First-principles data

harmonic transition-state theory on rev-vdW-DF2 predicts that the reaction of adsorbed Si2H6 with adsorbed Cl to give adsorbed SiH3SiH2 and adsorbed HCl on Rh(111) pre-covered with 4.0 Cl atoms per nm² (1.01 nm² cell) (remark: this method missed its lab check on clean surfaces' barriers; an adsorbed state may be short-lived; a bond is so stretched that an adsorbate may be little more than its pieces; the path may rise further; only an estimate, as no saddle converged; further bonds break past the saddle) has a log₁₀(k_−1/s⁻¹), reverse step, per site with θ = 1 for each reacting adsorbate, T = 300 °C of -6.3.
RPBE ΔSCF on r²SCAN+rVV10 geometries gives a C atom (in C4H13NSi2; bonded to 3 H and Si; one of 4 alike) of reacted SiMe3(NHSiMe3) (split into C4H13NSi2 (on Ir) and 2 × CH3 (on Ir)) on bare Ir(111) (coverage 0.98 per nm²) (remark: its lab check passed, but had no case like this; other products may be lower; a charge-transfer final state, so the main line may lie higher) a C 1s binding energy (referenced to the Fermi level, calibrated to one measured line) of 284.08 eV.
r²SCAN+rVV10 gives InBr3 adsorbed on hydroxylated α-cristobalite SiO2(101) with 4.9 single Si–OH groups per nm² (coverage 0.61 per nm², intact) a net charge of the adsorbed species by Bader partitioning of -0.02 e and an adsorption-induced vacuum level shift of 0.34 eV.
r²SCAN-D4//ωB97X-D3(BJ) predicts that the gas-phase ligand exchange BF3 + BCl3 → BClF2 + BCl2F (remark: not checked against measurements) has an enthalpy of the singlet transition state for step 1 of 2 relative to the separated reactants at 298 K of 52.6 kJ mol⁻¹.
LAK on r²SCAN geometries predicts that a Zn atom (bonded to 4 O at 1.91 to 2.08 Å) in a-InGaZnO4 model prepared by cooling at 270 K/ps (defect-free, quenched sample 6) (remark: such values missed their lab check; a learned potential made the glass; the sign means little, as η is near 1) has a ⁶⁷Zn quadrupolar coupling constant C_Q of 19.0 MHz.
RPBE//rev-vdW-DF2 predicts that Mo(N(CH3)2)2 adsorbed on Si-terminated tetragonal MoSi2(112) precovered with 14.5 Si per nm² (1.65 nm² cell) (remark: the same calculation in rev-vdW-DF2 missed its lab check on clean surfaces; the surface itself rearranges; the search may have missed a lower arrangement of the layer) has a formation energy ΔE_f with respect to solid molybdenum and gaseous CH4, NH3 and H2 of 4.88 eV.
HSE06 gives V_O containing one H in amorphous In_1Ga_3Zn_2O_x (mean over 3 sites with 2 In + 1 Ga + 1 Zn around the site, Fermi level at the conduction band minimum, against ½O2 and ½H2) (remark: a learned potential made the glass; not checked against measurements) an E^f (q = +1) of 3.54 eV.
r²SCAN gives a free-standing 0.99 nm diameter [111] nanowire of Cu (Fm-3m) (42 atoms per repeat) a mean relative bond-length change Δd/d_0 on relaxing the ideal bulk-truncated structure of -1.2 % and a maximum wire width measured from nucleus to nucleus of 8.8 Å.
optB88-vdW//rev-vdW-DF2 predicts that *COOH → *CO2 + *H over Ru(10-15) (remark: the same calculation in rev-vdW-DF2 missed its lab check) has an E_a from the adsorbed reactant of 0.80 eV.
ωB97X-D3(BJ) predicts that gaseous ReO3Br⁺ (doublet, cation of: bromotrioxorhenium) has an energy of zero-point vibrations of 0.268 eV, a minimum harmonic frequency ω_min of 147 cm^-1 and a largest harmonic wavenumber of 1121 cm^-1.
TASK on r²SCAN geometries predicts that InP (F-43m) with Si on 6.25% of the In sites (1.2×10²¹ cm⁻³) (periodic array of neutral dopants, at the undoped r2SCAN+rVV10 lattice, no spin-orbit coupling) (remark: not checked against measurements) has a doping-induced valence band edge shift (aligned at the host cores) of -0.124 eV, a remaining spectral weight at the top of the valence band of 93 %, a Si character of the VBM of 0.6 %, a ΔE_C on doping (host-core aligned) of -0.241 eV, a Bloch character retained by the conduction band edge of 93 % and a projection of the CBM state onto Si of 4.4 %.
r²SCAN with semicore states predicts that an O atom (bonded to 3 In and 1 Zn at 1.93 to 2.37 Å) in amorphous In-Ga-Zn oxide (In:Ga:Zn = 3:1:1) (defect-free, quenched sample 2) (remark: such values missed their lab check; a learned potential made the glass) has a ¹⁷O C_Q of 1.81 MHz.
HSE06 gives vacancy-compensated B-doped ZrO2 (monoclinic, P21/c) with 12.5% B on cation sites and 3.12% vacancies on O sites (stress-free, one quasi-random Zr28B4O62 cell) an ε_r^S (static, mean) of 17.3, a smallest eigenvalue of the static ε_r tensor at zero strain change of 15.2, an intermediate principal component of the static permittivity tensor (clamped) of 17.7 and a largest principal static ε_r at constant strain of 18.9.
r²SCAN predicts that a Ga atom (with a share of the trapped electrons; neighbours O at 1.84, 1.87 and 1.89 Å; nearest metal In at 2.83 Å; 1.77 Å from the defect) at an O vacancy (charge 0; the missing O was bonded to 2 In and 2 Ga; nearest metals Ga at 1.8 Å, In at 1.9 Å, Ga at 2.2 Å, In at 2.7 Å and Ga at 3.3 Å) in amorphous ternary oxide containing indium and gallium in a mole ratio of 3 to 1 (remark: a learned potential made the glass; it may ionize in a larger cell) has an excess s-electron population in the atomic sphere over that of the same atom in the absence of the defect of 0.07.
r²SCAN ΔSCF gives an O atom (neighbours Ga at 1.88 Å (which has 4 O), In at 2.11 Å (5 O), In at 2.25 Å (6 O); 3.24 Å from the defect) at an O vacancy holding one H (charge -1; as H on metal; the missing O was bonded to 2 In and 2 Zn; nearest metals Zn at 2.0 Å, Zn at 2.1 Å, In at 2.1 Å, In at 2.3 Å and In at 3.7 Å) in amorphous In-Ga-Zn-O (In:Ga:Zn = 5:1:6) (remark: not checked against measurements; a learned potential made the glass; metals trap two of the electrons, and in HSE06 such forms are almost never as stable as charge +1; includes a lasting rearrangement of the glass; without the cell's charged background, about 0.2 eV higher per unit of positive charge) an O 1s XPS binding energy shift vs. the mean over O atoms in the defect-free film of -0.05 eV.
PBEsol (partly with r²SCAN force constants) + T-matrix and Boltzmann transport predicts that the point defect Te_C in 3C-SiC (charge +2, no free-carrier scattering, 1e20 defects/cm³) (remark: the same calculation in r2SCAN missed its lab check on dopants that give free carriers; the defect's scattering is probably a little low) has a mode-averaged phonon-defect scattering rate at ν = 2 THz of 2.5 ns⁻¹, a mode-averaged phonon-defect scattering rate at ν = 3 THz of 47 ns⁻¹, a mode-averaged phonon-defect scattering rate at ν = 4 THz of 690 ns⁻¹, a mode-averaged phonon-defect scattering rate at ν = 6 THz of 72 ns⁻¹, a mode-averaged phonon-defect scattering rate at ν = 8 THz of 130 ns⁻¹ and a mode-averaged phonon-defect scattering rate at ν = 12 THz of 120 ns⁻¹.